First-principles data

Formula  Space group  System  Theory  Computed VBM–CBM gap [eV]
C4 Nb1 Ta2 Ti1(1 0 0) surface  #119  slab thickness = 11.0 Å  HSE12s  0.00